First-principles data

HfZrO4 (Pc), La on Hf's site next to Mg on Hf's site, polar orthorhombic phase, Hf and Zr in alternate (001) planes, charge 0, spin 1/2, about C1 symmetry, nucleus: Hf with 8 O at 2.04 to 2.58 Å, 2.58 Å from the atom with the most spin / PBEsol on HSE06 geometries (remark: a lower, rearranged state exists) / net unpaired spin inside the atomic Voronoi polyhedron: -0.007 electrons
monoclinic HfO2 (P21/c), Ag on Hf's site, charge +2, spin 1/2, about C1 symmetry, nucleus: Ag with 6 O at 1.95 to 2.10 Å, part of the defect, 2.84 Å from the atom with the most spin / PBEsol on HSE06 geometries / net unpaired spin inside the atomic Voronoi polyhedron: -0.003 electrons
4H-SiC, Ir at an interstitial site (Ir_i), 4H polytype, charge 0, spin 1/2, about C1 symmetry, nucleus: Si with 4 C at 1.80 to 1.89 Å, 5.38 Å from the atom with the most spin / r²SCAN on HSE06 geometries / net unpaired spin inside the atomic Voronoi polyhedron: 0.007 electrons
Si-I, vacancy complexed with Bi on a lattice site (V_Si–Bi_Si), charge +1, spin 1, about Cs symmetry, nucleus: Si with 3 Si at 2.34 to 2.35 Å, with the most spin, mean of 2 alike / HSE (remark: the ground state is unsure) / net unpaired spin inside the atomic Voronoi polyhedron: 0.458 electrons / s-projected spin magnetization within the atom's PAW sphere: 0.030 electrons / l = 1 component of the spin population in the atom's PAW sphere: 0.153 electrons
zinc blende GaP (F-43m), P vacancy complexed with Si at the Ga position (V_P–Si_Ga), charge -1, spin 1/2, about C1 symmetry, nucleus: Si with 3 P at 2.32 to 2.36 Å, part of the defect, 3.49 Å from the atom with the most spin / DD-PBE0 on HSE06 geometries (remark: a lower, rearranged state exists) / net unpaired spin inside the atomic Voronoi polyhedron: 0.051 electrons
alpha-quartz SiO2 (P3221), Hf on Si's site next to S on O's site, charge +1, spin 1/2, about C1 symmetry, nucleus: Hf with 5 O at 1.89 to 2.54 Å and 1 S at 2.74 Å, part of the defect, 2.74 Å from the atom with the most spin / PBEsol on HSE06 geometries / net unpaired spin inside the atomic Voronoi polyhedron: -0.009 electrons
baddeleyite (ZrO2), Cl at the O position complexed with Al at the Zr position (Cl_O–Al_Zr), charge -1, spin 1/2, on the O site with 3 Zr at a mean 2.09 Å, about C1 symmetry, nucleus: Al with 5 O at 1.82 to 2.03 Å and 1 Cl at 2.33 Å, part of the defect, 4.64 Å from the atom with the most spin / PBEsol on HSE06 geometries / net unpaired spin inside the atomic Voronoi polyhedron: 0.000 electrons
rutile SnO2 (P42/mnm), Ir on Sn's site, charge +1, spin 1, about D2h symmetry, nucleus: Ir with 6 O at 1.94 to 1.97 Å, part of the defect and with the most spin / DD-PBE0 on HSE06 geometries / net unpaired spin inside the atomic Voronoi polyhedron: 1.222 electrons